We ran r²SCAN on B2 SrCd and found that its elastic constant C44 is 21.52 GPa, its Drude plasma energy (mean over directions) is 5.193 eV, its resistivity times mean free path, ρλ (mean over directions) is 13.81 10⁻¹⁶ Ω m², its Poisson's ratio (Hill average) is 0.243, its longitudinal speed of sound in a polycrystal is 3.131 km/s and its transverse speed of sound in a polycrystal is 1.824 km/s.
When WGeSi (space group I4mm) is calculated with SevenNet-l3i5 (machine-learned potential), the elastic constant C44 is 108.8 GPa, the Poisson's ratio (Hill average) is 0.309, the longitudinal speed of sound in a polycrystal is 5.605 km/s, the transverse speed of sound in a polycrystal is 2.944 km/s and the elastic Debye temperature is 402.0 K.
When ScInN2 (space group R-3m) is calculated with PET-OMat-S+D3(BJ) (machine-learned potential), the elastic constant C44 is 101.0 GPa, the Poisson's ratio (Hill average) is 0.244, the longitudinal speed of sound in a polycrystal is 7.251 km/s, the transverse speed of sound in a polycrystal is 4.218 km/s and the elastic Debye temperature is 609.1 K.
When PbSnSSe (space group R3m) is calculated with PBEsol, the elastic constant C44 is 50.57 GPa, the Poisson's ratio (Hill average) is 0.263, the longitudinal speed of sound in a polycrystal is 3.784 km/s, the transverse speed of sound in a polycrystal is 2.145 km/s and the elastic Debye temperature is 239.7 K.